| Formula | Space group | Case | Theory | Remark | Formation enthalpy [eV] |
|---|---|---|---|---|---|
| PbGeC2 | No. 115 | neutral hydrogen interstitial defect, 32-atom cell, from the pure elements | PET-OMat-S (machine-learned potential) | - | 0.71 |
| BiSb3S3Te3 | Cm | neutral S vacancy (next to 2 Bi), 30-atom cell, from the pure elements | SevenNet-l3i5+D3(BJ) (machine-learned potential) | - | 0.94 |
| Ga2Te2S | No. 9 | neutral vacant gallium site (next to 1 S and 3 Te), 40-atom cell, from the pure elements | SevenNet-0 (machine-learned potential) | - | 1.25 |
| SnTi2O6 | No. 5 | neutral lithium interstitial defect, 36-atom cell, from the pure elements | r2SCAN+D3(BJ)-ATM | doubtful: it includes the strain energy of another functional's geometry | -1.46 |